DFT results

hexagonal ytterbium silver germanide (YbAgGe) (P-62m)
functional: r²SCAN
remark: the magnetic order is undecided
magnetic moment: 0.14 μB per atom

orthorhombic lanthanum copper aluminum silicide (LaCu2Al4Si) (Pmm2)
functional: r²SCAN+rVV10
magnetic moment: 0.00 μB per atom

Sc2C (P-3m1)
functional: r²SCAN+D4
magnetic moment: 0.00 μB per atom

tetragonal hafnium telluride (HfTe4) (P4/mcc)
functional: r²SCAN
magnetic moment: 0.00 μB per atom

MgC2Se2O6F6 (R-3)
functional: HSE06+D3
magnetic moment: 0.00 μB per atom

trigonal Er2PCl2 (P-3m1)
functional: r²SCAN+D4
remark: 4f moments left out
magnetic moment: 0.00 μB per atom

Li17RhTa18O36 (P-3m1)
functional: r²SCAN
remark: the magnetic order is undecided
magnetic moment: 0.03 μB per atom

tetragonal lutetium zirconium cobalt boride (LuZrCo4B4) (P4/mmm)
functional: r²SCAN
magnetic moment: 0.00 μB per atom

hexagonal zirconium niobium nitride (ZrNb3N4) (P-6m2)
functional: r²SCAN
magnetic moment: 0.00 μB per atom

orthorhombic MnGe2Se4 (Ama2)
functional: r²SCAN
magnetic moment: 0.00 μB per atom

RbCO2N5 (Cc)
functional: r²SCAN
magnetic moment: 0.00 μB per atom

rutile CrO2 (P42/mnm)
functional: r²SCAN+U
magnetic moment: 0.67 μB per atom
experimental value: saturation moment per atom 0.67 μB (rutile, magnetization)

orthorhombic zirconium indium carbide (Zr4InC2) (Cmcm)
functional: r²SCAN
magnetic moment: 0.00 μB per atom

monoclinic Tb-Pt-Zn compound Tb2PtZn (P2_1/m)
functional: r²SCAN
remark: 4f moments left out
magnetic moment: 0.00 μB per atom

Ca8La8Co7MnNb8O48 (P1)
functional: r²SCAN+U
magnetic moment: 0.03 μB per atom

monoclinic MnMo7Br16Cl8 (Cm)
functional: r²SCAN+U+rVV10
remark: the magnetic order is undecided
magnetic moment: 0.03 μB per atom

tetragonal strontium yttrium iron oxide (Sr2YFe3O8) (P4/mmm)
functional: r²SCAN
magnetic moment: 0.00 μB per atom

cubic molybdenum germanide (MoGe) (P2_13)
functional: r²SCAN
magnetic moment: 0.00 μB per atom

orthorhombic PrO(NO3) (Aem2)
functional: r²SCAN+D4
remark: 4f moments left out
magnetic moment: 0.00 μB per atom

rhombohedral Bi2TeS2 (R3m)
functional: r²SCAN+rVV10
magnetic moment: 0.00 μB per atom

monoclinic barium yttrium silver sulfide (Ba2YAg5S6) (C2/m)
functional: r²SCAN+rVV10
magnetic moment: 0.00 μB per atom

rhombohedral V-Cr compound V3Cr4 (R3m)
functional: GGA-PBEsol
magnetic moment: 0.00 μB per atom

C15 LaNi2 (Fd-3m)
functional: r²SCAN
magnetic moment: 0.00 μB per atom

monoclinic SrHg2O2Cl2 (P2_1/c)
functional: r²SCAN
magnetic moment: 0.00 μB per atom

rhombohedral K-Ag-Zn compound K2Ag2Zn15 (R-3m)
functional: r²SCAN
magnetic moment: 0.00 μB per atom

tetragonal Zn-Sn-Bi compound ZnSnBi2 (I-42d)
functional: r²SCAN
magnetic moment: 0.00 μB per atom

monoclinic gadolinium niobium oxide (GdNbO4) (C2/c)
functional: r²SCAN+rVV10
magnetic moment: 0.00 μB per atom

cubic Cs16Ag8Sc7AlBr48 (Fm-3m)
functional: HSEsol
magnetic moment: 0.00 μB per atom

monoclinic titanium tin oxide (Ti2SnO6) (C2/m)
functional: HSE
magnetic moment: 0.00 μB per atom

La4Y11S22 (C2/m)
functional: r²SCAN+rVV10
magnetic moment: 0.00 μB per atom

monoclinic RuW7Si16O48 (C2)
functional: r²SCAN+U
remark: the magnetic order is undecided
magnetic moment: 0.17 μB per atom

orthorhombic hafnium cobalt silicide (Hf3Co2Si3) (Cmcm)
functional: r²SCAN
remark: the magnetic order is undecided
magnetic moment: 0.16 μB per atom